| Crystal | Symmetry | Case | Theory | Result |
|---|---|---|---|---|
| HgMg₂Te₅Zn₂ | I4̄m2, no. 119 | - | PET-MAD-S 1.6 (machine-learned potential) | elastic tensor component C44 22.54 GPa; VRH Poisson's ratio 0.318; polycrystalline P-wave velocity 3.434 km s⁻¹; polycrystalline transverse sound velocity 1.775 km s⁻¹; Debye temperature from elastic constants 186.6 K |
| BiInNb₂O₈ | I4̄, no. 82 | - | CHGNet 0.3.0+D3(BJ) (machine-learned potential) | K_0 137 GPa |
| AlGa₂LuNi₄ | R3̄m, no. 166 | +1% biaxial strain parallel to (101̄0) | HISS+SOC | theoretical electronic band gap 0.0 eV |
| NbMoCN | P3m1 | - | DFT-PBEsol | average DOS within approximately ±0.2 eV of the Fermi level 0.399 states/eV per atom |